First-principles data

| Formula | Case | Functional | Remark | Free-surface segregation energy from a substitutional site in bulk TiSi2 (negative if bound), solute on the TiSi2 fracture surface [eV] |
|---|---|---|---|---|
| Ru-for-Ti substitutional defect at the coincidence heterointerface between C54 TiSi2(001) and Si-terminated 3C-SiC(111) | 1 solute per 0.59 nm², 3:7 surface-cell coincidence, twist 10.7°, SiC strain 1.6% and 1%, axes set so that a < b < c | r²SCAN | not checked against measurements; an idealized interface, with no sites tried inside the SiC | -0.50 |